Calculated properties

formula & symmetry & case & method & remark & surface energy [J/m2] & measured \\
\hline
Na2BaO (111) surface & P4/nmm, No. 129 & - & r²SCAN & - & 0.28 & - \\
Li2MgGa (0001) surface & R-3m, No. 166 & - & r²SCAN & - & 0.50 & - \\
Ca3Y2C10 (150) surface & Immm, No. 71 & - & r²SCAN & - & 0.58 & - \\
Ni11GaGe4Si2O24 (10-10) surface & P-3m1, No. 164 & - & r²SCAN & - & 1.58 & - \\
Rb2CuVO4 (110) surface & Pmn21, No. 31 & - & r²SCAN & - & 0.14 & - \\
GdLuO3 (11-20) surface & R3c, No. 161 & - & r²SCAN & - & 1.38 & - \\
AgTe (211) surface & Fm-3m, No. 225 & - & r2SCAN+rVV10 & - & 0.52 & - \\
Zr2Mo2C3 & C2/m & (101) surface & r²SCAN & - & 2.22 & - \\
LiMg2Ag (331) surface & Fm-3m, No. 225 & - & r²SCAN & - & 0.93 & - \\
LiAlO2 & R-3m & (01-15) surface & r²SCAN & - & 0.02 & - \\
lithium borofluoride (112) surface & Cmcm, No. 63 & - & r2SCAN+rVV10 & - & 0.31 & - \\
potassium indium double tungstate (10-13) surface & P-3m1, No. 164 & - & r²SCAN & - & 0.39 & - \\
strontium titanium trioxide (10-14) surface & R-3c, No. 167 & - & r²SCAN & - & 1.18 & - \\
Th3RuAsO5 & P4/nmm & (104) surface & r²SCAN & - & 1.05 & - \\
Lu2CdO4 (100) surface & Fd-3m, No. 227 & - & r²SCAN & - & 1.21 & - \\
diboron trioxide (100) surface & Imm2, No. 44 & - & r²SCAN & - & 0.48 & B2O3 (phase not stated): mean surface energy = 0.096 J/m² (solid) \\
CuPt2O3 (110) surface & Cccm, No. 66 & - & r2SCAN+rVV10 & - & 1.85 & - \\
InPbBi (10-10) surface & P63mc, No. 186 & - & r2SCAN+rVV10 & - & 0.50 & - \\
TlSbTe2 & R-3m & (21-34) surface & r2SCAN+rVV10 & - & 0.36 & - \\
yttrium monobismuthide (10-11) surface & P-6m2, No. 187 & - & r²SCAN & - & 0.75 & - \\
cubic pyrochlore calcium pyrotantalate (100) surface & - & - & r²SCAN & - & 1.66 & - \\
Ta5Nb3O12 & P1 & (01-1) surface & r²SCAN & may be polar & 1.47 & - \\
Ni3GeO8 (10-11) surface & R-3m, No. 166 & nonmagnetic calculation & r²SCAN & - & 2.08 & - \\
Tl2SiTe4 (100) surface & Pnma, No. 62 & - & r2SCAN+rVV10 & - & 0.28 & - \\
CaCu2Si2 & I4/mmm & (103) surface & r²SCAN & - & 1.20 & - \\
PbTa2O6 & Pnma & (001) surface & r²SCAN & - & 0.75 & - \\
Fe7Co2 (12-33) surface & P-3m1, No. 164 & - & r²SCAN & - & 2.78 & - \\
Sr2Bi2ZnTi3O12 & Cmm2 & (221) surface & r²SCAN & may be polar & 1.05 & - \\
YAlSi (10-12) surface & P63/mmc, No. 194 & - & r²SCAN & - & 1.20 & - \\
NbNi (210) surface & Fd-3m, No. 227 & nonmagnetic calculation & r²SCAN & - & 2.59 & - \\
Zn2In (10-12) surface & P63/mmc, No. 194 & - & r²SCAN & perhaps lowered by a distortion & 0.41 & - \\
CsYAgTe3 (131) surface & Cmcm, No. 63 & - & r2SCAN+rVV10 & - & 0.39 & - \\